Computed values

## Ag4 Sr1 (space group I4/mmm)
DFT-PBEsol results
theoretical electronic band gap: 0.00 eV

## Mg2 Pb1 Sr1 Te4 (space group P2/m)
DFT-HSE06 results
theoretical electronic band gap: 1.30 eV